formula  symmetry  case  method  remark  result
tetragonal Sc₄TiN₅  I4/mmm  V_Ti× defect, pure-element reservoirs, 50-atom supercell  HSE06  doubtful: it includes the strain energy of another functional's geometry  formation energy 4.0 eV
hexagonal WRuB₄  P6̄m2  (112̄0)-oriented surface, t_film = 4.4 Å  r2SCAN  -  mean distance to the nearest neighbour 1.869 Å; distance between the film's outermost nuclei 2.719 Å; shortest distance between two atoms 1.694 Å
Sc3NiZn2  Cmmm  (010) surface, 20.6 Å film  PBEsol  -  density of states within about 0.2 eV of the Fermi level 0.814 states/eV per atom
cubic Ni₂Zn₃Ge  Fd3̄m  Mn_Ni defect, substituted fraction x = 1/8  r2SCAN  -  lattice constant a 10.82 Å; mean distance from the doped site to its 12 nearest neighbours 2.616 Å; change in volume per atom 1.829 %